1. B2PAs (#156), biaxially strained by +2.4% in the (0001) plane: PBEsol E_strained − E_unstrained 18.08 meV atom⁻¹, half-trace of the in-plane stress tensor (compression negative) 9.216 GPa
2. MoRh2Al3 (P4/mmm): PET-OMat-S (machine-learned potential) Voigt–Reuss–Hill shear modulus 75.09 GPa, E_VRH 197.7 GPa, elastic tensor component C11 250.0 GPa, elastic tensor component C12 164.2 GPa, elastic tensor component C13 135.9 GPa, elastic tensor component C33 246.4 GPa
3. Ca7In3O2 (Cmmm), at 1 GPa: r²SCAN volume 23 Å3/atom
4. Fe3PtPd2Ni2 (#38), biaxially strained by -0.5% in the (010) plane: PBEsol+DMFT largest lasting magnetic moment of any d shell in the paramagnetic regime 2.730 μ_B, highest instantaneous on-site magnetic moment of the d electrons 2.895 μ_B
5. Ba2AuAg3Sn4 (P-4m2): BEEF-vdW electronic density of states near the Fermi level (within about 0.2 eV) 0.562 states/eV per atom
6. CrPt5 (#6), +1.2% [010] uniaxial strain: PBEsol a 2.728 Å, cell parameter along the b axis 4.609 Å, c-axis lattice parameter 7.175 Å, D_calc 19.26 g/cm³, average nearest-neighbour interatomic distance 2.667 Å, shortest center-to-vertex distance in the Pt coordination polyhedron 2.622 Å
7. NpAsTe (#129), +2% [001] uniaxial strain: LDA electronic density of states near the Fermi level (within about 0.2 eV) 2.939 states/eV per atom, spin polarisation of the electronic states near the Fermi level 93.08 %, maximum site-projected spin moment 3.540 μ_B
8. C7H11NO5 (#2), +1% [010] uniaxial strain: r²SCAN (remark: doubtful) reciprocal of the direction-averaged inverse hole effective mass 6.750 m_e